Computed values

At the DD-PBE0 on HSE06 geometries level, Ni_Si in 4H-carborundum (4H polytype, charge -2, spin 1, on the hexagonal site of Si, about C3v symmetry, nucleus: C with 3 Si at 1.82 to 1.83 Å and 1 Ni at 2.02 Å, 2.02 Å from the atom with the most spin, mean of 3 alike) shows an isotropic ¹³C hyperfine coupling a of 11.7 MHz, an axial ¹³C hyperfine coupling b (A∥ = a + 2b) of 5.05 MHz and a net spin on the atom (in its Voronoi cell) of 0.102 electrons.

At the PBEsol on HSE06 geometries level, Cu_C in cubic diamond (carbon) (charge -2, spin 1/2, about Cs symmetry, nucleus: C with 4 C at 1.52 to 1.55 Å, 3.88 Å from the atom with the most spin) shows an isotropic ¹³C hyperfine coupling a of 7.25 MHz, an axial ¹³C hyperfine coupling b (A∥ = a + 2b) of 0.81 MHz and a net spin on the atom (in its Voronoi cell) of 0.006 electrons.